First-principles data

| crystal | space group | theory | remark | BiF3–BiCl3 mixing energy (Pm-3m endmembers as reference) [meV per atom] |
|---|---|---|---|---|
| BiClF2 | #123 | PET-MAD-S 1.6 (machine-learned potential) | doubtful: the cell and its end members may not have kept one structure | -5.883 |